r2SCAN + SOC run on Cd2BaAs2S6 in Cmce finished: valence-band spin splitting = 0.00 meV, α (VB spin splitting) = 0.00 eV Å, conduction-band spin splitting Δc = 0.00 meV, SOC-induced spin-splitting parameter α (conduction band) = 0.00 eV Å
r2SCAN + SOC run on C3H6S4 in P21/c finished: valence-band spin splitting = 0.00 meV, α (VB spin splitting) = 0.00 eV Å, conduction-band spin splitting Δc = 0.00 meV, SOC-induced spin-splitting parameter α (conduction band) = 0.00 eV Å